α-Al2O3 in R-3c, Zr on Al's site next to Zr on Al's site, in its lowest form at each charge by DD-r2SCAN (remark: the spin is unsure; not checked against measurements) -> V_rel (q = 0) 23.2 Å³, formation energy sensitivity to equibiaxial tensile strain in the (001) plane for the defect with charge 0, ∂E_form/∂ε -777 meV/%, strain derivative of the defect formation energy under uniaxial tension along [100], charge state 0 -274 meV/%
orthorhombic Ni₂Si in Pnma, no. 62, sulfur hopping between interstitial positions, highest saddle point for 3D diffusion, S coordinated by 5 Ni and 2 Si, host Ni displaced from lattice sites by r2SCAN (remark: rough, from a coarse k-mesh) -> Ω_rel 22.8 Å³
4H-CSi in P6₃mc, no. 186, Mg_{Si}-P_{Si}, ground-state structure at each charge state q by HSE06 (remark: not checked against measurements) -> ΔV_rel (q = -1, E_F = E_V) 4.9 Å³, relaxation volume ΔV_rel of the -1 charge state, Fermi energy at the conduction band edge 4.5 Å³, linear strain dependence of the formation energy under in-plane biaxial tension on (001), defect charge -1, Fermi level pinned at the valence band edge -119 meV/%, lowest slope of formation energy vs. tensile strain among defect orientations, uniaxial stress along [100], charge -1, Fermi level at the valence band maximum -61 meV/%, max. dE_f/dε over orientations (uniaxial stress ∥ [100], tensile ε > 0, q = -1, E_F = E_VBM) -40 meV/%
diamond cubic Si, S_{Si}-S_{Si}, ground-state structure at each charge state q by r2SCAN -> ΔV_rel (q = +2, E_F = E_V) 1.3 Å³, relaxation volume ΔV_rel of the +2 charge state, Fermi energy at the conduction band edge -4.3 Å³, linear strain dependence of the formation energy under in-plane biaxial tension on (001), defect charge +2, Fermi level pinned at the valence band edge -10 meV/%, lowest slope of formation energy vs. tensile strain among defect orientations, uniaxial stress along [110], charge +2, Fermi level at the valence band maximum -73 meV/%, max. dE_f/dε over orientations (uniaxial stress ∥ [110], tensile ε > 0, q = +2, E_F = E_VBM) 63 meV/%
rock salt CTa, Cu_{Ta} by PBEsol (remark: not checked against measurements) -> Ω_rel -0.6 Å³, dE_f/dε for biaxial strain in the (001) plane, tension positive 23 meV/%, strain derivative of the defect formation energy under uniaxial tension along [100] 10 meV/%
c-BN, Si_{B}-Si_{B}, ground-state structure at each charge state q by DD-r2SCAN (remark: not checked against measurements) -> V_rel (q = 0) 14.3 Å³, minimum dE_f/dε over defect orientations for biaxial tensile strain in the (001) plane, charge state 0 -601 meV/%, biaxial strain coefficient of the defect formation energy ((001) plane, tensile positive), highest value over all orientations, charge state 0 -526 meV/%, minimum ∂E_form/∂ε over orientations, uniaxial tension along [110] with lateral relaxation, charge state 0 -328 meV/%, rate of change of the formation energy with uniaxial-stress tensile strain along [110], q = 0, highest value over orientations -202 meV/%
wurtzite AlN in P63mc, Ca on Al's site next to Ti on Al's site, in its lowest form at each charge by HSE06 (remark: not checked against measurements) -> ΔV_rel (q = -1, E_F = E_V) 17.5 Å³, relaxation volume ΔV_rel of the -1 charge state, Fermi energy at the conduction band edge 10.5 Å³, linear strain dependence of the formation energy under in-plane biaxial tension on (001), defect charge -1, Fermi level pinned at the valence band edge -541 meV/%, lowest slope of formation energy vs. tensile strain among defect orientations, uniaxial stress along [100], charge -1, Fermi level at the valence band maximum -193 meV/%, max. dE_f/dε over orientations (uniaxial stress ∥ [100], tensile ε > 0, q = -1, E_F = E_VBM) -191 meV/%
m-HfO₂, Nb_{Hf}-Si_{Hf}, ground-state structure at each charge state q by r2SCAN (remark: not checked against measurements) -> V_rel (q = 0) -0.1 Å³
HfZrO4 in Pc, La on Zr's site next to Sc on Hf's site, an ordered alloy, in its lowest form at each charge by HSE06 (remark: the pair may not be bound; not checked against measurements) -> ΔV_rel (q = -2, E_F = E_V) 14.6 Å³, relaxation volume ΔV_rel of the -2 charge state, Fermi energy at the conduction band edge 11.1 Å³, linear strain dependence of the formation energy under in-plane biaxial tension on (001), defect charge -2, Fermi level pinned at the valence band edge -247 meV/%, rate of change of formation energy with axial tensile strain, stress applied along [100] only, charge -2, electron chemical potential at the valence band maximum -25 meV/%
sinoite (N₂OSi₂), B_{Si}-B_{Si}, ground-state structure at each charge state q by HSE06 (remark: not checked against measurements) -> ΔV_rel (q = -1, E_F = E_V) -16.7 Å³, relaxation volume ΔV_rel of the -1 charge state, Fermi energy at the conduction band edge -26.0 Å³
diamond-cubic Ge in Fd-3m, vacancy of Ge next to interstitial F, in its lowest form at each charge by DD-r2SCAN (remark: the spin is unsure) -> ΔV_rel (q = -1, E_F = E_V) -1.9 Å³, relaxation volume ΔV_rel of the -1 charge state, Fermi energy at the conduction band edge -9.6 Å³, minimum dE_f/dε over defect orientations for biaxial tensile strain in the (001) plane, q = -1, E_F at the VBM -4 meV/%, maximum dE_f/dε over defect orientations for biaxial tensile strain in the (001) plane, q = -1, E_F at the VBM 42 meV/%, lowest slope of formation energy vs. tensile strain among defect orientations, uniaxial stress along [110], charge -1, Fermi level at the valence band maximum -35 meV/%, max. dE_f/dε over orientations (uniaxial stress ∥ [110], tensile ε > 0, q = -1, E_F = E_VBM) 60 meV/%
rhombohedral AlLaO₃ in R3̄c, no. 167, Mg_{Al}-V_{O}, ground-state structure at each charge state q by DD-r2SCAN (remark: rough, as the host's stress is far from linear; not checked against measurements) -> ΔV_rel (q = -1, E_F = E_V) 4.9 Å³, relaxation volume ΔV_rel of the -1 charge state, Fermi energy at the conduction band edge 6.2 Å³, linear strain dependence of the formation energy under in-plane biaxial tension on (001), defect charge -1, Fermi level pinned at the valence band edge -96 meV/%, lowest slope of formation energy vs. tensile strain among defect orientations, uniaxial stress along [100], charge -1, Fermi level at the valence band maximum -79 meV/%, max. dE_f/dε over orientations (uniaxial stress ∥ [100], tensile ε > 0, q = -1, E_F = E_VBM) 6 meV/%
wurtzite ZnO in P63mc, Ag on Zn's site next to a vacancy of Zn, in its lowest form at each charge by DD-r2SCAN (remark: not checked against measurements) -> ΔV_rel (q = -1, E_F = E_V) 1.2 Å³, relaxation volume ΔV_rel of the -1 charge state, Fermi energy at the conduction band edge -1.3 Å³, linear strain dependence of the formation energy under in-plane biaxial tension on (001), defect charge -1, Fermi level pinned at the valence band edge -19 meV/%, lowest slope of formation energy vs. tensile strain among defect orientations, uniaxial stress along [100], charge -1, Fermi level at the valence band maximum -34 meV/%, max. dE_f/dε over orientations (uniaxial stress ∥ [100], tensile ε > 0, q = -1, E_F = E_VBM) 9 meV/%
TiSi in Pnma, S trapped at a vacancy of Si, S next to 7 Ti and 2 Si by r2SCAN (remark: rough, from a coarse k-mesh) -> Ω_rel -1.3 Å³
anatase O₂Ti in I4₁/amd, no. 141, Mg_{Ti}-Y_{Ti}, ground-state structure at each charge state q by r2SCAN (remark: not checked against measurements) -> ΔV_rel (q = -1, E_F = E_V) 20.4 Å³, relaxation volume ΔV_rel of the -1 charge state, Fermi energy at the conduction band edge 20.9 Å³, linear strain dependence of the formation energy under in-plane biaxial tension on (001), defect charge -1, Fermi level pinned at the valence band edge -165 meV/%, lowest slope of formation energy vs. tensile strain among defect orientations, uniaxial stress along [100], charge -1, Fermi level at the valence band maximum -82 meV/%, max. dE_f/dε over orientations (uniaxial stress ∥ [100], tensile ε > 0, q = -1, E_F = E_VBM) -52 meV/%
B1 MgO, Ca_{Mg}-V_{Mg}, at the lowest point of the migration energy curve by r2SCAN (remark: not checked against measurements) -> ΔV_rel (q = -2, E_F = E_V) 13.7 Å³, relaxation volume ΔV_rel of the -2 charge state, Fermi energy at the conduction band edge -5.9 Å³
zircon (O₄SiZr), Geᵢ, at the lowest point of the migration energy curve by r2SCAN (remark: depends on the cell's size; a rival form or path lies close; an unsure charge correction; not checked against measurements) -> ΔV_rel (q = +4, E_F = E_V) 16.4 Å³, relaxation volume ΔV_rel of the +4 charge state, Fermi energy at the conduction band edge 34.1 Å³
zinc-blende GaAs in F-43m, Mg on Ga's site next to Sn on Ga's site, in its lowest form at each charge by r2SCAN -> V_rel (q = 0) 18.5 Å³, minimum dE_f/dε over defect orientations for biaxial tensile strain in the (001) plane, charge state 0 -97 meV/%, biaxial strain coefficient of the defect formation energy ((001) plane, tensile positive), highest value over all orientations, charge state 0 -93 meV/%, minimum ∂E_form/∂ε over orientations, uniaxial tension along [110] with lateral relaxation, charge state 0 -49 meV/%, rate of change of the formation energy with uniaxial-stress tensile strain along [110], q = 0, highest value over orientations -43 meV/%
zinc-blende ZnS in F-43m, Co on Zn's site, in its lowest form at each charge by DD-r2SCAN (remark: not checked against measurements) -> ΔV_rel (q = -1, E_F = E_V) -3.3 Å³, relaxation volume ΔV_rel of the -1 charge state, Fermi energy at the conduction band edge -13.2 Å³, linear strain dependence of the formation energy under in-plane biaxial tension on (001), defect charge -1, Fermi level pinned at the valence band edge 13 meV/%, lowest slope of formation energy vs. tensile strain among defect orientations, uniaxial stress along [110], charge -1, Fermi level at the valence band maximum 2 meV/%, max. dE_f/dε over orientations (uniaxial stress ∥ [110], tensile ε > 0, q = -1, E_F = E_VBM) 12 meV/%
quartz (O₂Si) in P3₂21, no. 154, Ge_{Si}-Oᵢ, ground-state structure at each charge state q by HSE06 (remark: not checked against measurements) -> ΔV_rel (q = -2, E_F = E_V) 35.5 Å³, relaxation volume ΔV_rel of the -2 charge state, Fermi energy at the conduction band edge 1.8 Å³, linear strain dependence of the formation energy under in-plane biaxial tension on (001), defect charge -2, Fermi level pinned at the valence band edge -191 meV/%, lowest slope of formation energy vs. tensile strain among defect orientations, uniaxial stress along [100], charge -2, Fermi level at the valence band maximum -108 meV/%, max. dE_f/dε over orientations (uniaxial stress ∥ [100], tensile ε > 0, q = -2, E_F = E_VBM) -79 meV/%
CuAu-type As₂GaIn, Te_{As}-V_{Ga}, ordered alloy, lowest-energy configuration for each charge state by DD-r2SCAN (remark: not checked against measurements) -> ΔV_rel (q = -1, E_F = E_V) -1.7 Å³, relaxation volume ΔV_rel of the -1 charge state, Fermi energy at the conduction band edge -17.7 Å³, linear strain dependence of the formation energy under in-plane biaxial tension on (001), defect charge -1, Fermi level pinned at the valence band edge 3 meV/%, min. dE_f/dε over orientations (uniaxial stress ∥ [100], tetragonal cell, tensile ε > 0, q = -1, E_F = E_VBM) -8 meV/%, formation energy change per unit tensile strain under uniaxial stress along [100] (tetragonal axes), highest value over orientations, q = -1, E_F at the valence band maximum 11 meV/%
bixbyite In2O3 in Ia-3, Mg on In's site next to Zn on In's site, in its lowest form at each charge by HSE06 (remark: not checked against measurements) -> V_rel (q = 0) -7.0 Å³, minimum dE_f/dε over defect orientations for biaxial tensile strain in the (001) plane, charge state 0 36 meV/%, biaxial strain coefficient of the defect formation energy ((001) plane, tensile positive), highest value over all orientations, charge state 0 157 meV/%, minimum ∂E_form/∂ε over orientations, uniaxial tension along [110] with lateral relaxation, charge state 0 6 meV/%, rate of change of the formation energy with uniaxial-stress tensile strain along [110], q = 0, highest value over orientations 83 meV/%
wurtzite GaN in P63mc, B on Ga's site next to In on Ga's site, in its lowest form at each charge by HSE06 (remark: not checked against measurements) -> V_rel (q = 0) -6.4 Å³, formation energy sensitivity to equibiaxial tensile strain in the (001) plane for the defect with charge 0, ∂E_form/∂ε 115 meV/%, minimum ∂E_form/∂ε over orientations, uniaxial tension along [100] with lateral relaxation, charge state 0 29 meV/%, rate of change of the formation energy with uniaxial-stress tensile strain along [100], q = 0, highest value over orientations 45 meV/%
tetragonal Al₃Ti in I4/mmm, no. 139, Oᵢ-V_{Al}, vacancy on the 4d Al site, in a hole beside the vacant site, D022 structure by r2SCAN -> relaxation volume V_rel calculated with a supercell of 256 lattice sites 1.9 Å³, shortest defect–Al distance 1.94 angstrom, distance from the O defect atom to the center of the vacant site 2.25 angstrom, Bader charge on the O point-defect atom -1.78 e